DFT results

We ran GGA-PBEsol on Hf3ZrO8 in Amm2 (+3% strain applied along the [001] axis) and found that its longest Zr bond length in the first coordination shell is 2.063 Å and its ⟨ε_⊥⟩ is -0.304 %.